Q: What does HSE12 give for the ZrPtGa₂(001) surface (space group Pnma) (thickness t = 14.8 Å)?
A: The density of states within about 0.2 eV of the Fermi energy is 0.337 states/eV per atom.

Q: What does HSEsol give for the Sc₄Ni₂ZnGa(101̄0) surface (space group R3̄m) (thickness t = 3.9 Å)?
A: The density of states within about 0.2 eV of the Fermi energy is 0.748 states/eV per atom.

Task: estimate the hybrid DFT (HSE06) result for BaYZn₂Ge₂ (space group P3̄m1).
Answer: density of states within about 0.2 eV of the Fermi energy 0.517 states/eV per atom

Task: estimate the hybrid DFT (HSE06) result for the (110) surface of Ir2PdGa3 (space group P4/mmm) (4.1 Å film).
Answer: density of states within about 0.2 eV of the Fermi energy 0.610 states/eV per atom